First-principles data

MACE-MPA-0 (machine-learned potential) gives Zn2Ta3NbN8 (R-3m) a Debye temperature from elastic constants of 468.1 K.
r2SCAN gives monoclinic CsKAl2Te4 (C2) a Debye temperature from elastic constants of 112.1 K.
PBEsol predicts that rhombohedral Mg4Se3S (R3m) has a Debye temperature from elastic constants of 190.3 K.
EAM (force field) predicts that tetragonal TiNiCo2Al10 (I4/mmm) (remark: doubtful: it relaxed to a cell whose proportions differ from the given one's by over 8%) has a Debye temperature from elastic constants of 338.9 K.